compound	symmetry	case	method	result
Cs₂NaWF₆	Fm-3m	-	r2SCAN+D3(BJ)+SOC	average DOS within approximately ±0.2 eV of the Fermi level 1.072 states/eV per atom
Rh2GaGe	Fm-3m	-	r2SCAN	average DOS within approximately ±0.2 eV of the Fermi level 0.885 states/eV per atom; ⟨v_F⟩ 2.782 10⁵ m/s
Mg₂WRh₃	P4/mmm	-	HSE06	average DOS within approximately ±0.2 eV of the Fermi level 0.514 states/eV per atom
Ti₂NiAu	P4mm	-	HSE06	average DOS within approximately ±0.2 eV of the Fermi level 0.485 states/eV per atom; ⟨v_F⟩ 4.127 10⁵ m/s
HfZrS₂Te₂	Cm	-	v2-sregTM	average DOS within approximately ±0.2 eV of the Fermi level 0.090 states/eV per atom
Ca2Pd3As	R-3m	-	r2SCAN	average DOS within approximately ±0.2 eV of the Fermi level 0.422 states/eV per atom
TiNbWAl	P4mm	-	PBEsol	average DOS within approximately ±0.2 eV of the Fermi level 0.562 states/eV per atom; ⟨v_F⟩ 2.760 10⁵ m/s; isotropic shear modulus μ (Hill approximation) 76.00 GPa; Hill-averaged Young's modulus 198.5 GPa; c11 273.6 GPa; c12 136.2 GPa
K2PtCl6-type Rb₂WCl₆	-	-	LDA	average DOS within approximately ±0.2 eV of the Fermi level 0.988 states/eV per atom
V₄GaGe	P4/mmm	(001) biaxial strain, ε = +2%	WC	average DOS within approximately ±0.2 eV of the Fermi level 0.861 states/eV per atom
Cd2MgSe2Te	Immm	on the lattice of Pb2MgSe2Te	LDA	average DOS within approximately ±0.2 eV of the Fermi level 0.192 states/eV per atom
Ge₅Si₂C	Cmm2	4 GPa	SCAN+rVV10	average DOS within approximately ±0.2 eV of the Fermi level 0.051 states/eV per atom
PtAu2Al	I-4m2	-	r2SCAN	average DOS within approximately ±0.2 eV of the Fermi level 0.281 states/eV per atom; ⟨v_F⟩ 9.489 10⁵ m/s